Simulation summary

vanadium on Mo's site beside O on Te's site in free-standing monolayer 2H-MoTe2
functional: HSE
remark: such sites, shapes and spins missed their lab check
distance from the V atom to its nearest neighbour, O (charge +1): 1.91 Å
Bader charge of the V atom (charge +1): 1.27 e
distance from the O atom to its nearest neighbour, V (charge +1): 1.91 Å
Bader charge of the O atom (charge +1): -1.17 e
net spin moment (charge 0): 1 μB
distance from the V atom to its nearest neighbour, O (charge 0): 1.89 Å